DFT results

The recoil ejection of MoS from the surface of initially clean Mo(100) with 7.6 S atoms added per nm² (10.25 eV outward recoil normal to the surface applied to all of MoS including shared ligands, one trajectory, 9 Mo-Mo, 3 Mo-S, 4 S-Mo bonds to the surface, Mo 1.25 Å below the highest atom, A = 0.79 nm², T = 0 K) was studied in r²SCAN molecular dynamics, where its force on the MoS group directed back towards the surface at 14.51 fs equals 4.54 eV/Å, its force on the MoS group directed back towards the surface at 29.52 fs equals 3.99 eV/Å, its force on the MoS group directed back towards the surface at 45.95 fs equals 2.58 eV/Å, its force on the MoS group directed back towards the surface at 64.47 fs equals 1.90 eV/Å, its force on the MoS group directed back towards the surface at 86.5 fs equals 1.87 eV/Å and its force on the MoS group directed back towards the surface at 111.7 fs equals 1.54 eV/Å.